DFT results

| compound | space group | case | theory | density of states within about 0.2 eV of the Fermi level [states/eV per atom] |
|---|---|---|---|---|
| YScAs | P4/nmm | (101) surface, 10.8 Å film | HSE | 0.735 |
| W₂Ga₂Al₇ | C2/m | (010) surface plane, 8.1 Å thick | GGA-PBEsol | 0.553 |
| ScTaN₂ | P6₃/mmc | (112̄0) surface plane, 7.6 Å thick | r²SCAN | 0.313 |
| TaRu₅Si₄ | P4/mmm | (101) surface plane, 11.4 Å thick | r²SCAN | 0.386 |